Computed values

compound	space group	system	method	remark	computed band-gap energy [eV]	expt.
Eu2ZnH6	P-3m1	-	DFT-PBEsol	-	0.0	-
rhombohedral Ga₅N₂PSb₂	R3m, rhombohedral	-	DFT-HSE06	-	0.0	-
triclinic C₃H₆N₈	P1̄, triclinic	at p = 1 GPa	DSH	-	6.9	-
trigonal Rb₃ErV₂O₈	P3̄m1, trigonal	-	PBEsol0	not the ground state	5.7	-
triclinic C₇H₆ClNO₂	P1̄, triclinic	at p = 1.5 GPa	DD-r²SCANH	-	6.1	-
GeO	-	2D sheet	DFT-HSE06	-	3.3	-
cubic CrFe₄Rh	F4̄3m, cubic	biaxially strained by +2.25% in the (001) plane	DFT (LDA)	doubtful	0.0	-
cubic TaRuPt₄	F4̄3m, cubic	-	DFT-PBEsol	-	0.0	-
orthorhombic AsSe	Cmc2₁, orthorhombic	at p = 4.5 GPa	OFR2	-	0.0	AsSe (amorphous) at ambient pressure: optical gap = 2.0 eV (approximate)
rhombohedral InF₃	R3̄c, rhombohedral	biaxially strained by +0.75% in the (0001) plane	PBE0@PBE	-	7.1	unstrained InF3 (R-3c): band gap = 8.2 eV
monoclinic In₅GaP₄Sb₂	Cm, monoclinic	under biaxial strain of +1.6% in the (001) plane, other dimensions fixed	MS1	-	0.0	-
Cu2Cr3NbS8	R-3m	-	DFT-PBEsol	-	0.0	-
tetragonal Ca₂MgHgAs₄	I4̄m2, tetragonal	using the Ba₂MgHgAs₄ cell parameters	DFT-r2SCAN	-	0.0	-
tetragonal NaHTe	P4/nmm, tetragonal	-	r²SCAN+D4	-	2.3	-
monoclinic C₆H₁₄Te₅	C2, monoclinic	at p = 3 GPa	HSE06+D3	-	2.8	-
orthorhombic TiBr₂Cl	Amm2, orthorhombic	biaxially strained by +0.5% in the (100) plane	v2-sregTM	-	0.4	-
monoclinic YScTl₂S₄	P2/m, monoclinic	-	DFT-HSE06	-	1.5	-
rhombohedral CaSb₂RuO₆	R3, rhombohedral	-	DFT-PBEsol	-	0.0	-
CoPt2Cu2	P-3m1	on the lattice of CoNi2Cu2	DFT-r2SCAN	-	0.0	-
Ti3NbMn4	Pmmm	+4.5% shear strain between [010] and [100]	DFT-r2SCAN	-	0.0	-
SrZrO3	Pnma	-1.2% uniaxial strain along [100]	CAM-B3LYP	-	8.5	-
monoclinic ordered Al₀.₂₅In₀.₇₅Br₃	C2, monoclinic	biaxially strained by +2.4% in the (100) plane	optB88-vdW	-	2.5	-
monoclinic HfRu₂TiN₂	Pm, monoclinic	-	DFT-r2SCAN	-	0.0	-
monoclinic Cd₃BeS₂Te₂	Pm, monoclinic	biaxially strained by -0.75% in the (001) plane	DFT-r2SCAN	-	0.8	-
monoclinic C₂H₉N₄O₄P	Cc, monoclinic	at p = 3 GPa	rVV10	-	4.7	-
hexagonal CaHgAs	P6₃mc, hexagonal	using the CaAuAs cell parameters	DFT-PBEsol	-	0.0	-
monoclinic La₈Sc₂Sb₂SeS₃	C2/m, monoclinic	using the La₈Al₂Sb₂SeS₃ cell parameters	HISS	-	0.0	-
cubic Ti₆Ga₂C	Fm3̄m, cubic	-	BLYP	-	0.0	-
hexagonal Hf₃PdCoAgAl₃	P6̄, hexagonal	-	DFT (LDA)	-	0.0	-
triclinic WSeTe	P1, triclinic	-	HSE03	-	0.0	-
tetragonal LaFeSnN	P4/nmm, tetragonal	alternating spin-up and spin-down (100) planes	DFT-HSE06	-	0.0	-
monoclinic Cr₃Te₄	C2/m, monoclinic	-	BEEF-vdW	-	0.0	-